crystal; theory; Pd height above the topmost atoms of the clean surface [Å]; Pd off-centering distance [Å]; closest palladium–silicon contact distance [Å]; closest palladium–molybdenum contact distance [Å]; Bader charge on Pd [e]; largest shift in a host atom's position [Å]
Pd substituting for one Si atom at a depth of 0.5 Å in Si-terminated tetragonal MoSi2(112); rev-vdW-DF2; -0.02; 0.46; 2.38; 2.80; -0.63; 0.50